| Compound | Space group | Functional | Remark | Formation energy by the RPA [eV per atom] |
|---|---|---|---|---|
| Fe2Co3Ge | P-3m1 | the RPA on formation and cohesion (on r2SCAN's orbitals) | from ferromagnetic hcp Co | -0.13 |